DFT results

| formula | case | functional | remark | largest harmonic wavenumber [cm-1] |
|---|---|---|---|---|
| aqueous [Al(C2O4)(OH)(H2O)3] | octahedral, singlet, ligand bound by 2 carboxyl O; ligand, in any protonation state: oxalate | B3LYP-D4/C-PCM with no outer waters | - | 3851 |
| aqueous [Ce(NH2O)(H2O)6]²⁺ | distorted dodecahedral, doublet, ligand bound by 1 O on N and 1 amine N; ligand, in any protonation state: hydroxylamine | B3LYP-D4/C-PCM with no outer waters | - | 3841 |
| [Y(C2H3O2)(H2O)6]2+ (solvent: water) | dodecahedral, singlet, ligand bound by 2 carboxyl O; ligand, in any protonation state: acetate | B3LYP-D4/C-PCM with no outer waters | - | 3836 |
| [B(C4H4O6)(OH)2]⁻(aq) | tetrahedral, singlet, ligand bound by 1 alcohol O and 1 carboxyl O, protonated at alcohol O and carboxyl O; ligand, in any protonation state: L-tartrate | B3LYP-D4/C-PCM with no outer waters | - | 3820 |
| [SnCl(OH)2]⁻(aq) | trig. pyramidal, 2S + 1 = 1 | B3LYP-D4/C-PCM with no outer waters | - | 3786 |
| aqueous [Co(H3SiO4)(H2O)5]²⁺ | octahedral, singlet, ligand bound by 1 O, protonated at O ×3; ligand, in any protonation state: silicate | B3LYP-D4/C-PCM with no outer waters | - | 3802 |
| [Sn(C2H3O2)(OH)5]2- (solvent: water) | octahedral, singlet, ligand bound by 1 carboxyl O; ligand, in any protonation state: acetate | B3LYP-D4/C-PCM with no outer waters | - | 3802 |
| [Mn(NH3)4(H2O)2]2+ (solvent: water) | octahedral, spin multiplicity 6 | B3LYP-D4/C-PCM with no outer waters | - | 3836 |
| [Mn(NH3)(OH)(H2O)4]⁺ in aqueous solution | octahedral, spin multiplicity 6 | B3LYP-D4/C-PCM with no outer waters | - | 3836 |
| [WO(O2)2(OH)2]2- (solvent: water) | distorted pentagonal bipyramidal, singlet, ligand bound by 4 O; ligand, in any protonation state: peroxide | B3LYP-D4/C-PCM with no outer waters | - | 3821 |
| aqueous [Pd(CH3N5)(OH)(H2O)2]⁺ | square planar, singlet, ligand bound by 1 ring N, protonated at ring N; ligand, in any protonation state: 5-aminotetrazolate | B3LYP-D4/C-PCM with no outer waters | - | 3783 |
| [Sc(C5H7O2)(H2O)5]2+ (solvent: water) | capped trigonal prismatic, singlet, ligand bound by 2 carbonyl O; ligand, in any protonation state: acetylacetonate | B3LYP-D4/C-PCM with no outer waters | - | 3837 |
| [In(C2O4)(OH)(H2O)3] dissolved in water | octahedral, singlet, ligand bound by 2 carboxyl O; ligand, in any protonation state: oxalate | B3LYP-D4/C-PCM with no outer waters | - | 3811 |
| [CdF4]2- (solvent: water) | T-4 geometry, singlet spin state | B3LYP-D4/C-PCM with no outer waters | - | 386 |
| [Ru(HCO3)(OH)(H2O)4]⁺ in aqueous solution | octahedral, doublet, ligand bound by 1 O, protonated at O; ligand, in any protonation state: carbonate | B3LYP-D4/C-PCM with no outer waters | - | 3806 |
| aqueous [MoO2(C3H4O3)(OH)(H2O)]⁻ | distorted octahedral, singlet, ligand bound by 1 alcohol O and 1 carboxyl O; ligand, in any protonation state: L-lactate | B3LYP-D4/C-PCM with no outer waters | - | 3841 |
| aqueous [ZnF2(H2O)4] | octahedral, singlet | B3LYP-D4/C-PCM with no outer waters | - | 3836 |
| [WO2(C2H4O2)2(OH)2] dissolved in water | distorted octahedral, singlet, ligand bound by 2 carboxyl O, protonated at carboxyl O ×2; ligand, in any protonation state: acetate | B3LYP-D4/C-PCM with no outer waters | - | 3768 |
| [Cr(OH)(H2O)4]⁺ in aqueous solution | square pyramidal, quintet | B3LYP-D4/C-PCM with no outer waters | - | 3835 |
| [Cu(CH4N2S)(H2O)5]2+ (solvent: water) | octahedral, doublet, ligand bound by 1 S; ligand, in any protonation state: thiourea | B3LYP-D4/C-PCM with no outer waters | a structure keeps a stray imaginary mode | 3844 |
| aqueous [AsCl4]⁻ | distorted seesaw, singlet | B3LYP-D4/C-PCM with no outer waters | - | 348 |
| H3NSO3 in aqueous solution | singlet, protonated at amide N; ligand, in any protonation state: sulfamate | B3LYP-D4/C-PCM with no outer waters | - | 3493 |
| [In(C2H7NO)2(H2O)2]³⁺ complex in water | distorted octahedral, singlet, ligand bound by 2 alcohol OH and 2 amine N, protonated at coordinated alcohol O ×2; ligand, in any protonation state: ethanolamine | B3LYP-D4/C-PCM with no outer waters | - | 3794 |
| aqueous C6H20N4²⁺ | singlet, protonated at amine N ×2; ligand, in any protonation state: triethylenetetramine | B3LYP-D4/C-PCM with no outer waters | - | 3574 |
| CH4N5⁺ in water | singlet, protonated at ring N ×2; ligand, in any protonation state: 5-aminotetrazolate | B3LYP-D4/C-PCM with no outer waters | - | 3659 |
| [WOF6]2- (solvent: water) | pent. bipyramidal, mult. = 1 | B3LYP-D4/C-PCM with no outer waters | - | 949 |
| [Ni(C2H3O2)(OH)(H2O)4] dissolved in water | octahedral, triplet, ligand bound by 1 carboxyl O; ligand, in any protonation state: acetate | B3LYP-D4/C-PCM with no outer waters | - | 3832 |
| [Pt(C6H5N3)(OH)(H2O)2]⁺ in aqueous solution | square planar, singlet, ligand bound by 1 ring N, protonated at ring N; ligand, in any protonation state: benzotriazole | B3LYP-D4/C-PCM with no outer waters | - | 3789 |
| [Hg(C2H5NO2)(OH)]⁺ in aqueous solution | distorted T-shaped, singlet, ligand bound by 1 amine N and 1 carboxyl O, protonated at carboxyl O; ligand, in any protonation state: glycinate | B3LYP-D4/C-PCM with no outer waters | - | 3763 |
| aqueous [Zr(C2O4)(OH)3(H2O)]⁻ | distorted octahedral, singlet, ligand bound by 2 carboxyl O; ligand, in any protonation state: oxalate | B3LYP-D4/C-PCM with no outer waters | - | 3843 |
| [HfCl2(OH)3(H2O)]⁻(aq) | singlet state, octahedral geometry | B3LYP-D4/C-PCM with no outer waters | - | 3842 |
| [BF(OH)2] dissolved in water | trigonal planar, singlet | B3LYP-D4/C-PCM with no outer waters | - | 3809 |